Calculated properties

NbRuIr2 (P4/mmm, tetragonal) by PBEsol -> volume 14 Å³/atom
Ti3NbC2N2 (Pmm2, orthorhombic) by rVV10 -> volume 11 Å³/atom